At the r2SCAN, initial state alone level, CdSiN2 [Pna21] (element: N) shows a mean initial-state estimate of the N 1s binding energy of 394.54 eV and a range of the initial-state estimates of N 1s over the sites of 0.16 eV.